Simulation summary

crystal & symmetry & system & experiment & theory & remark & result \\
\hline
monoclinic AgCuTiTe$_{3}$ & #12 & - & - & AMSET (on r²SCAN's bands) & - & μ$_{e}$ in the photodiode 80.3 cm²/Vs; mobility μ$_{p}$ of holes in the photodiode material 241.6 cm²/Vs \\
CuInF6 & R-3 & - & - & r²SCAN+U & - & bulk elastic modulus 39 GPa \\
pyrite-type MgSe$_{2}$ & #205 & - & - & AMSET without the carriers' screening of phonons (r²SCAN's bands fitted to HSE06's, with spin-orbit coupling) & - & ratio of POP to total scattering rate for electrons in the pristine crystal at T = 900 K 94 %; ratio of the maximum n-type power factor along the best axis to the worst-axis power factor at the same carrier concentration (AMSET, 900 K) 1.0; AMSET-calculated best-axis power factor (PF) at 900 K, maximized over electron concentration 15.6 μW/(cm K²); electron conductivity σ$_{n}$ at 900 K (10¹⁹ electrons/cm³, AMSET) 8 S/cm; AMSET-calculated mobility at 900 K for an electron concentration of 10¹⁹ cm⁻³ 5 cm²/Vs \\
orthorhombic Bi$_{2}$S$_{3}$ & - & no spin & Bi2S3 (orthorhombic, Pnma): formation enthalpy = -143.1 kJ/mol (298 K) & r²SCAN+rVV10 & - & formation energy from the elements -0.44 eV per atom \\
monoclinic AgHgSbSe$_{2}$(010) slab & #11 & - & - & r²SCAN+rVV10 & - & VBM depth below vacuum 5.17 eV \\
In2TeSe2 & I41md & - & - & r²SCAN+rVV10 & - & κ$_{lat}$ along the a axis at room temperature from the phonon Boltzmann equation in r2SCAN 1.23 W/mK; BTE-calculated b-direction phonon thermal conductivity κ$_{ph}$ at room temperature in r2SCAN 1.23 W/mK; c-axis phonon thermal conductivity κ$_{ph}$ at room temperature (Boltzmann transport equation, r²SCAN meta-GGA) 1.20 W/mK; Λ$_{50}$ at room temperature (phonon BTE, r2SCAN) 43.2 nm; Tr(κ$_{L}$)/3 of the isotopically pure material at room temperature (BTE, r2SCAN functional) 1.23 W/mK; 4-phonon to total scattering rate ratio for heat-carrying modes (phonon BTE, r2SCAN, 300 K) 23.7 % \\
rhombohedral Ge$_{2}$Se$_{3}$ & #166 & - & - & vdW-DF-cx & - & formation energy from the elements -0.22 eV per atom \\
tetragonal AgCuHgSnTe$_{4}$ & #82 & - & - & hybrid DFT (HSE06) & without spin-orbit coupling & calculated energy band gap 0.26 eV \\